First-principles data

band alignment (HSE06, as a correction to r2SCAN) predicts that a (1 1 1) slab of BaSrMgTeO₆ (No. 216) (remark: from the mean of two faces 0.5 eV apart; about 2.2 eV less on a face of like energy) has a barrier for electrons from cubic SiC by HSE06 of 3.58 eV.

band alignment (HSE06, as a correction to r2SCAN) gives the (010) surface of InTaO4 (C2/c) a barrier for electrons from cubic SiC by HSE06 of 0.14 eV, a barrier for holes from cubic SiC by HSE06 of 2.23 eV and a limiting barrier from cubic SiC by HSE06 at the most stable face of 0.14 eV.

band alignment (HSE06, as a correction to r2SCAN) predicts that a (1 0 0) slab of thallium silver vanadium oxide TlAgV₂O₆ (No. 15) (against: SiC) (remark: about 2.0 eV less on a face of like energy) has a barrier for electrons from cubic SiC by HSE06 of 1.70 eV.

band alignment (HSE06, as a correction to r2SCAN) predicts that the (010) surface of BaV2O6 (C222) (remark: a learned potential puts a cut that couldn't be used 0.23 J/m² lower) has a barrier for electrons from cubic SiC by HSE06 of -0.47 eV, a barrier for holes from cubic SiC by HSE06 of 2.75 eV and a limiting barrier from cubic SiC by HSE06 at the most stable face of -0.47 eV.

band alignment (HSE06, as a correction to r2SCAN) gives a (0 0 1) slab of strontium monofluorophosphate (SrPO₃F) (No. 14) (remark: about 0.5 eV more on a face of like energy) a barrier for electrons from cubic SiC by HSE06 of 3.32 eV.

band alignment (HSE06, as a correction to r2SCAN) predicts that a (1 1 0) slab of gallium tantalate (GaTaO₄) (No. 30) has a barrier for electrons from cubic SiC by HSE06 of 0.41 eV, a barrier for holes from cubic SiC by HSE06 of 2.45 eV and a limiting barrier from cubic SiC by HSE06 at the most stable face of 0.41 eV.